Calculated properties

SevenNet-0+D3(BJ) (machine-learned potential) predicts that monoclinic BaSbCl (space group Cc) (under uniaxial strain of +0.5% in the [010] direction) (remark: doubtful: it relaxed to a cell whose proportions differ from the given one's by over 8%) has a strain energy per atom of 0.024 meV/atom and a uniaxial stress σ (positive in tension) of 0.031 GPa. DFT (PBEsol) gives tetragonal ScInAlN3 (space group I4mm) (remark: without LO-TO splitting) a highest phonon wavenumber at q = 0 (without LO–TO splitting) of 705 1/cm. Stillinger-Weber (force field) predicts that rhombohedral Hg2SeTe (space group R3m) ((10-10) biaxial strain, ε = +3%) has a volume of 31.7 Å³/atom. optB88-vdW predicts that rhombohedral InBPSb (space group R3m) has a computed direct band gap of 0.576 eV. DFT (PBEsol) predicts that Cd2Zn2S3Se (space group P3m1) (+1.5% biaxial strain in the (0001) plane) (remark: without LO-TO splitting) has a highest phonon wavenumber at q = 0 (without LO–TO splitting) of 326 1/cm. DFT (r2SCAN) gives trigonal ScGa2AlN4 (space group P3m1) ((0001) biaxial strain, ε = +1.2%) a CBM effective mass of 0.23 mₑ. hybrid DFT (HSE06) gives hexagonal Li8GeO6 (space group P6_3cm) a computed energy band gap of 5.71 eV. DFT (PBEsol) predicts that MoHfCN (space group P4/mmm) has a lowest ω_opt(Γ) (< 0 if imaginary) of 124.2 1/cm. GFN1-xTB (tight binding) predicts that ZrGeSi4N8 (space group Pm) (remark: doubtful) has a CBM effective mass of 3.63 mₑ. HSE06@PBE gives trigonal PbAs2O6 (space group P-31m) a computed energy band gap of 3.41 eV. DFT (LDA) predicts that orthorhombic TiMoN2 (space group Pmm2) (remark: doubtful) has a DOS near E_F (about ±0.2 eV) of 0.085 states/eV per atom. DFT (LDA) predicts that rhombohedral GeSi4C5 (space group R3m) has a DOS near E_F (about ±0.2 eV) of 0.186 states/eV per atom.